Simulation summary

Compound	Case	Functional	Remark	Result
Pd_3 on bare β-Mo2N-type tetragonal W2N(001)	lowest-energy flat-lying configuration	PBEsol	the surface is metastable, as it has a lower form	d_min(Pd-Pd) in the cluster 2.73 Å; shortest interatomic distance to N in the surface 2.15 Å; q_B(cluster) -1.21 e; sum of the Hirshfeld spin moments of the cluster atoms 0.0 μ_B; E_adh, frozen free-cluster reference (positive = bound) 10.92 eV
4-atom Pd nanocluster on ML h-BN	lowest-energy flat-lying configuration	r2SCAN+rVV10	-	d_min(Pd-Pd) in the cluster 2.55 Å; shortest interatomic distance to B in the surface 2.22 Å; q_B(cluster) 0.09 e; sum of the Hirshfeld spin moments of the cluster atoms 2.0 μ_B; E_adh, frozen free-cluster reference (positive = bound) 1.47 eV
Pd_5 cluster on the clean TiN(100) surface	lowest-energy flat-lying configuration	r2SCAN+rVV10	-	d_min(Pd-Pd) in the cluster 2.69 Å; shortest interatomic distance to N in the surface 2.09 Å; q_B(cluster) -1.31 e; sum of the Hirshfeld spin moments of the cluster atoms 0.0 μ_B; E_adh, frozen free-cluster reference (positive = bound) 9.40 eV
cluster of 5 Pd atoms on Ru(0001)	lowest-energy flat-lying configuration	r2SCAN+rVV10	-	d_min(Pd-Pd) in the cluster 2.73 Å; shortest interatomic distance to Ru in the surface 2.61 Å; q_B(cluster) -0.74 e; sum of the Hirshfeld spin moments of the cluster atoms 0.0 μ_B; E_adh, frozen free-cluster reference (positive = bound) 14.23 eV
a 5-atom Pd cluster on bare θ-TaN(0001), ending in Ta	lowest heaped or upright form	PBEsol	-	d_min(Pd-Pd) in the cluster 2.57 Å; shortest interatomic distance to Ta in the surface 2.58 Å; q_B(cluster) -2.58 e; sum of the Hirshfeld spin moments of the cluster atoms 0.0 μ_B; E_adh, frozen free-cluster reference (positive = bound) 15.98 eV
Pd_4 on graphene	minimum-energy piled-up or vertical arrangement	r2SCAN+rVV10	-	d_min(Pd-Pd) in the cluster 2.56 Å; shortest interatomic distance to C in the surface 2.29 Å; q_B(cluster) 0.25 e; sum of the Hirshfeld spin moments of the cluster atoms 1.8 μ_B; E_adh, frozen free-cluster reference (positive = bound) 1.72 eV
a 6-atom Pd cluster on Ta(110)	lowest flat-lying form	r2SCAN+rVV10	-	d_min(Pd-Pd) in the cluster 2.87 Å; shortest interatomic distance to Ta in the surface 2.57 Å; q_B(cluster) -3.95 e; sum of the Hirshfeld spin moments of the cluster atoms 0.0 μ_B; E_adh, frozen free-cluster reference (positive = bound) 24.71 eV
2-atom Pd cluster on hydroxylated α-Al2O3(0001), with 15.3 bridging OH per nm²	minimum-energy piled-up or vertical arrangement	r2SCAN+rVV10	-	d_min(Pd-Pd) in the cluster 2.44 Å; shortest interatomic distance to O in the surface 2.22 Å; q_B(cluster) -0.06 e; sum of the Hirshfeld spin moments of the cluster atoms 1.8 μ_B; E_adh, frozen free-cluster reference (positive = bound) 1.31 eV
Pd_2 on clean W-terminated WC(0001)	lowest-energy flat-lying configuration	r2SCAN+rVV10	-	d_min(Pd-Pd) in the cluster 2.92 Å; shortest interatomic distance to W in the surface 2.59 Å; q_B(cluster) -1.04 e; sum of the Hirshfeld spin moments of the cluster atoms 0.0 μ_B; E_adh, frozen free-cluster reference (positive = bound) 8.80 eV
cluster of 4 Pd atoms on Mo(110)	lowest-energy flat-lying configuration	r2SCAN+rVV10	-	d_min(Pd-Pd) in the cluster 2.75 Å; shortest interatomic distance to Mo in the surface 2.54 Å; q_B(cluster) -2.07 e; sum of the Hirshfeld spin moments of the cluster atoms 0.0 μ_B; E_adh, frozen free-cluster reference (positive = bound) 16.37 eV
cluster of 3 Pd atoms on Co(0001)	lowest-energy flat-lying configuration	RPBE	-	d_min(Pd-Pd) in the cluster 2.81 Å; shortest interatomic distance to Co in the surface 2.49 Å; q_B(cluster) -0.59 e; sum of the Hirshfeld spin moments of the cluster atoms 0.9 μ_B; E_adh, frozen free-cluster reference (positive = bound) 6.39 eV
Pd_5 cluster on the clean GaN(10-10) surface	lowest-energy flat-lying configuration	r2SCAN+rVV10	-	d_min(Pd-Pd) in the cluster 2.52 Å; shortest interatomic distance to N in the surface 2.01 Å; q_B(cluster) -0.14 e; sum of the Hirshfeld spin moments of the cluster atoms 0.0 μ_B; E_adh, frozen free-cluster reference (positive = bound) 10.47 eV
Pd_4 on the (101) face of α-cristobalite SiO2, single silanol number 4.9 OH/nm²	lowest-energy flat-lying configuration	r2SCAN+rVV10	the flat form isn't level	d_min(Pd-Pd) in the cluster 2.52 Å; shortest interatomic distance to O in the surface 2.16 Å; q_B(cluster) 0.08 e; sum of the Hirshfeld spin moments of the cluster atoms 1.9 μ_B; E_adh, frozen free-cluster reference (positive = bound) 2.03 eV